Computed values

[GGA-PBE] Ni3Ti5Si8 in Pm, #6: E_f = -0.56 eV/atom
[GGA-PBE] Ga3InTe2SeS, nanosheet: E_f = -0.44 eV/atom
[LAK] In2Sb2Te3Se3, nanosheet (remark: doubtful: it includes the strain energy of another functional's geometry): E_f = -0.27 eV/atom
[PW91] Ti2SrBaO6 in Fm-3m, #225: E_f = -3.31 eV/atom
[r2SCAN+rVV10] WMoS2Se2 in Pm, sheet, 1 layer: E_f = -0.77 eV/atom
[GGA-PBE] Sr2PbSnO6 in C2/m: E_f = -1.96 eV/atom
[GGA-PBEsol] Cu5AuSn2 in Amm2 (remark: doubtful: it includes the strain energy of another functional's geometry): E_f = -0.03 eV/atom
[GGA-PBE] NiSnSb2 in R3m: E_f = 0.18 eV/atom
[GGA-PBEsol] TaNbN2 in Imm2: E_f = -1.35 eV/atom
[GGA-PBE] Ga3In2Sc3 in P-6m2, #187 (remark: doubtful: it includes the strain energy of another functional's geometry): E_f = -0.28 eV/atom
[DFT-LDA] CuTlSe2 in I-42d (remark: doubtful: it includes the strain energy of another functional's geometry): E_f = -0.14 eV/atom [expt.: formation enthalpy = -97.91 kJ/mol (298 K, EMF)]
[GGA-PBEsol] In3Ga2P3As2 in R3m: E_f = -0.23 eV/atom
[SevenNet-l3i5 (machine-learned potential)] Sn2CaSrO6 in Fm-3m, #225: E_f = -2.12 eV/atom
[GGA-PBE] BiNbLi2O6 in R-3, #148 (remark: doubtful: it includes the strain energy of another functional's geometry): E_f = -1.82 eV/atom
[MACE-MPA-0+D3(BJ) (machine-learned potential)] Ga2NP in Pmn21: E_f = -0.27 eV/atom
[PET-OMat-S (machine-learned potential)] W3AlMo2N6 in Cm: E_f = -0.43 eV/atom
[PBE+rVV10L] InAlSc4N6 in Cmmm, #65: E_f = -1.43 eV/atom
[PET-OMAD-S (machine-learned potential)] W3Ti in Cmmm, #65: E_f = -0.02 eV/atom
[PET-MAD-S 1.6 (machine-learned potential)] IrPtGeSi in Pm: E_f = -0.58 eV/atom
[DFT-LDA] Hg4S2SeTe in Cm, #8 (remark: doubtful: it includes the strain energy of another functional's geometry): E_f = -0.24 eV/atom
[WC] PbSrBa2F4Cl2I2 in Pm, #6 (remark: doubtful: it includes the strain energy of another functional's geometry): E_f = -2.76 eV/atom
[GGA-PBEsol] CrGeTe2 in Pnnm, #58: E_f = 0.05 eV/atom
[SevenNet-l3i5 (machine-learned potential)] TiHf2C3 in P2/m, #10: E_f = -0.92 eV/atom
[PBE+D3] ordered Zn0.25Hg0.75S in P-43m, #215: E_f = -0.39 eV/atom
[GGA-PBEsol] Ni2CoSi6 in Immm, #71: E_f = -0.53 eV/atom
[MACE-MPA-0 (machine-learned potential)] Ta3Al3C5 in Cm: E_f = -0.17 eV/atom
[optB88-vdW] Nb6CN2 in P312, #149: E_f = -0.99 eV/atom
[GGA-PBEsol] ordered Sb2Se1.5Te1.5 in C2/m, #12: E_f = -0.18 eV/atom
[optB86b-vdW] SiC in Ama2, #40 (remark: doubtful: it includes the strain energy of another functional's geometry): E_f = 0.73 eV/atom [expt.: SiC (phase not stated): formation enthalpy = -65.3 kJ/mol (298 K, marked uncertain)]
[WC] Zr2GeSiO8 in Pm, #6 (remark: doubtful: it includes the strain energy of another functional's geometry): E_f = -2.73 eV/atom
[GGA-PBEsol] Ni9PtFe2 in Cmmm, #65: E_f = -0.06 eV/atom
[SevenNet-l3i5 (machine-learned potential)] quartz-type GeO2: E_f = -1.61 eV/atom [expt.: formation enthalpy = -551 kJ/mol (hexagonal, 298 K)]